Within ωB97M-V//ωB97X-D3(BJ), gaseous Al(OiPr) (name: isopropoxoaluminium) (remark: not checked against measurements) is found to have a first vertical ionization energy of 8.82 eV and an adiabatic ionization potential of 8.67 eV. An O atom (bonded to 3 In; 3.11 Å from the defect) (the higher in coupling of 2 such) at an O vacancy holding one H (charge -1; as H on metal; the missing O was bonded to 1 In, 1 Ga and 1 Zn; nearest metals In at 1.5 Å, Ga at 1.6 Å, Ga at 2.6 Å, Ga at 3.5 Å and Ga at 3.6 Å) in amorphous InGaZnO4 was studied in LAK on r2SCAN geometries (remark: such values missed their lab check; a learned potential made the glass; the structure isn't a minimum in HSE06; metals trap two of the electrons, and in HSE06 such forms are almost never as stable as charge +1), where its NQCC C_Q for ¹⁷O equals 4.66 MHz. the dissociation step *CH3N(C)CHC → *CH3NC + *CHC on the (111) facet of Ni was studied in rev-vdW-DF2, where its breaking C-N bond distance at the TS equals 2.05 Å, its imaginary frequency of the transition state (magnitude, rigid slab) equals 388 cm⁻¹, its net Bader charge on the adsorbate in the activated complex equals -0.81 e and its zero-point energy correction to the forward activation energy equals -0.12 eV. the transition state of the gas-phase reaction NH3 + cyclo[NHSiH2NHSiH2] → NH2SiH2NHSiH2NH2 (singlet path; second reactant: a molecular model of a silazane ring of two Si; surface modeled: silicon nitride) was studied in ωB97X-D3(BJ), where its r(Si–N) for the bond being formed equals 1.88 Å and its Mayer bond order between the bond-forming Si and N atoms equals 0.76. The reaction AcOH* → AcOH at a full inhibitor layer of acetic acid (bound by AcOH + OH* → C2H3O2* + H2O; 3.9 per nm²) on OH-terminated amorphous Ta2O5 (4.7 OH nm⁻²) (surface cell area 1.27 nm²) was studied in r2SCAN+rVV10 (remark: an unconfirmed saddle; one patch of a glass that a learned potential made; the saddle may be that of another motion; the slab has a lower form), where its Bader atomic charge of the Ta atom taking part in the reaction, at the transition state equals 3.00 e and its Bader atomic charge of the O atom taking part in the reaction, at the transition state equals -1.25 e. Pb on C's site in 4H-SiC (P63mc) (4H polytype, hexagonal (h) C site, neutral, averaged over directions) was studied in HSE06 (partly with r2SCAN force constants) + T-matrix and Boltzmann transport (remark: the same calculation in r2SCAN missed its lab check; from a small supercell, whose images affect the defect strongly), where its phononic thermal conductivity at room temperature with 1 × 10¹⁷ defects per cubic centimeter equals 466 W/(m K), its lattice thermal conductivity (LTC) with 1 × 10^18 defects/cm^3 at room temperature equals 434 W/(m K), its phononic thermal conductivity at room temperature with 1 × 10¹⁹ defects per cubic centimetre equals 312 W/(m K) and its κ_ph (T = 300 K, N_def = 1 × 10²⁰ cm⁻³) equals 126 W/(m K). Within harmonic transition-state theory on optB88-vdW//rev-vdW-DF2, the reaction Ir(EtCp)(chd)* → Ir(cyclo[CH2CHCHCHCHCH])(EtCp)* + H* on Ir(211) (chd: 1,3-cyclohexadiene) (remark: the same calculation in rev-vdW-DF2 missed its lab check on barriers; DFT didn't follow the whole path) is found to have a decadic logarithm of the forward rate coefficient in s⁻¹ at 200 °C of 11.5, a decadic logarithm of the forward rate coefficient in s⁻¹ at 300 °C of 11.8, a decadic logarithm of the forward rate coefficient in s⁻¹ at 400 °C of 11.9, a base-10 logarithm of the per-site reverse rate constant in s⁻¹ at 300 °C and unit coverages of 0.5 and a log10 of the reaction probability per incident gas molecule at 300 °C of 0.0. SiH2(NHtBu)2 adsorbed on hydroxylated anatase TiO2(001), with 4.7 terminal OH per nm² (non-dissociative adsorption, θ = 0.39 nm⁻²) was studied in RPBE-D3//r2SCAN+rVV10 (remark: not checked against measurements; the real surface's reconstruction is left out; at best metastable, as a reacted form is lower in r2SCAN+rVV10), where its adsorbate binding energy E_b (more negative = stronger binding) equals -1.09 eV. Within PBEsol ΔSCF on HSE06 geometries, an O atom (bonded to 2 Si at 1.69 to 1.70 Å and 1 Hf at 2.32 Å; 6.4 Å from the defect's centre; 0.6 Å into the amorphous SiO2 from the interface) at interstitial H (charge +1; 0.4 Å into the amorphous SiO2 from the interface) in a stack of m-HfO2(001)/a-SiO2 heterostructure (remark: atoms' shifts narrowly missed their lab check; one small model of the interface; includes this model's interface dipole) is found to have an E_B(O 1s) − mean E_B(O 1s, interior of defect-free monoclinic HfO2) of 2.18 eV, an O 1s binding-energy shift excluding final-state screening, referenced to the average inside monoclinic HfO2 without the defect of 1.21 eV and a final-state relaxation contribution to the O 1s BE shift relative to the average for atoms inside pristine monoclinic HfO2 of 0.97 eV. Interstitial Ru in monoclinic HfO2 (P21/c) (net spin 0 μB at charge 0 and 1 μB at charge -1, in a metastable form at charge -1) was studied in HSE06 (remark: one charge is never the lowest (negative U); such energies were too low in their lab check), where its vertical optical transition energy for electron ionization at q = -1 equals 0.85 eV. Within r2SCAN with HSE06 band edges, N_O in cubic SrTiO3 (remark: a further charge may be stable; this method missed its lab check) is found to have an upper limit of the stable charge-state range of 3 e and a lowest thermodynamically stable charge state of -1 e. Within r2SCAN+rVV10, a free-standing (101) slab of polar orthorhombic (Pca21) ZrO2 with 8 cation layers (polar axis [001], 1 HCl added to each side of the 37 Å² surface cell, positive and negative refer to the as-cut polarization) (remark: not checked against measurements; the film left that phase as it relaxed, and what it became depends on the search) is found to have a mean QTAIM charge of the cations in cation plane 7 from the surface at the positive end of the polarization of 2.66 e and a mean QTAIM charge of the cations in cation plane 8 from the surface at the positive end of the polarization of 2.64 e.